{"compound": "Al2O3 film on the Al0.25Ga0.75N(0001) substrate", "system": "N dangling bond (backed by three Ga) (charge 0; spin moment 1 μB; 1.2 Å into the Al0.25Ga0.75N from the interface at the N face (000-1) of Al0.25Ga0.75N; nearest its centre are N at 0.0 Å, Ga at 1.9 Å and Ga at 1.9 Å) in a stack", "method": "PBEsol on HSE06 geometries", "remark": "atoms' shifts narrowly missed their lab check; one small model of the interface; the glass has partly ordered", "defect-induced N 1s BE shift in the initial-state approximation (one atom, 3.3 Å from the defect center) [eV]": 0.00, "defect-induced O 1s BE shift in the initial-state approximation (one atom, 3.5 Å from the defect center) [eV]": -0.10, "defect-induced O 1s BE shift in the initial-state approximation (one atom, 3.6 Å from the defect center) [eV]": -0.10, "defect-induced O 1s BE shift in the initial-state approximation (one atom, 3.7 Å from the defect center) [eV]": -0.10}
{"compound": "Si3N4 on Si(111)", "system": "N vacancy (charge +1; 2.2 Å into the amorphous Si3N4 from the interface; nearest its centre are Si at 1.5 Å, Si at 1.7 Å and Si at 2.2 Å) in a stack", "method": "PBEsol on HSE06 geometries", "remark": "atoms' shifts narrowly missed their lab check; one small model of the interface", "defect-induced initial-state N 1s binding-energy shift for one atom 2.8 Å from the defect center (3rd highest value among 5 site types at that distance) [eV]": 0.59, "defect-induced N 1s XPS binding energy shift in the initial-state approximation for an atom located 2.8 Å from the center of the defect, ranked 2nd of the 5 types there in descending order of value [eV]": 1.01, "defect-induced N 1s core-level binding energy shift (initial-state approximation, single atom at 2.8 Å from the defect centre, highest-valued of 5 groups there) [eV]": 1.25, "defect-induced N 1s BE shift in the initial-state approximation (one atom, 3.0 Å from the defect center) [eV]": 1.09, "defect-induced Si 2p BE shift without final-state effects (one atom 3.4 Å from the defect center, lower signed value of the 2 site types there) [eV]": 0.21, "defect-induced Si 2p XPS binding energy shift in the initial-state approximation for the one atom of the higher-valued of 2 types located 3.4 Å from the center of the defect [eV]": 0.65}